DFT results

Within r2SCAN+U, GaCr₂O₆ (P4₂/mnm, No. 136) is found to have a unscreened plasma energy of free electrons of 1.40 eV, a least unscreened plasma energy over polarisations of 1.30 eV, a lowest plasmon of 10.12 eV, a sunlight absorbed by an opaque piece of 69 %, a daylight through a 10 nm film of 84 % and a width of hyperbolic range of 0.00 eV.
Ca₂Au₃Sn₂ (R3̄m, No. 166) was studied in r2SCAN, where its unscreened plasma energy of free electrons equals 3.72 eV, its least unscreened plasma energy over polarisations equals 3.03 eV, its lowest plasmon equals 11.67 eV, its plasmonic quality −ε1/ε2 at 633 nm equals 0.12, its sunlight absorbed by an opaque piece equals 39 % and its daylight through a 10 nm film equals 22 %.